Computed values

Mg (0001) [P63/mmc]/YPt2 (111) [Fd-3m] interface by r2SCAN+rVV10 → work of separation 3.04 J/m², shortest distance across 2.67 Å, contact potential -1.08 eV
KPrO2 (10-14) [R-3m]/ZnS (110) [F-43m] interface by r2SCAN+rVV10 → work of separation 0.673 J/m², shortest distance across 1.95 Å, interface dipole -2.79 eV